Calculated properties

| compound | system | method | remark | net Cu GPC at 400 °C [atoms/nm²] |
|---|---|---|---|---|
| thermal atomic layer deposition of copper on the Cu(111) surface using [Cu(iPr-amd)]2 followed by HCHO | doses: 10 Pa for 2 s then 100 Pa for 10 s, with 5 s purges, iPr-amd: N,N'-diisopropylacetamidinate | a mean-field microkinetic model on RPBE//rev-vdW-DF2 (worse than guessing on published processes) | this model missed its lab check; the precursor already loosens a ligand as it lands; the model has no sink for the precursor's carbon, so any that stays limits growth; no growth of Cu, with solid C favoured; that may be false, as this functional puts deposition too far uphill | 0.00 |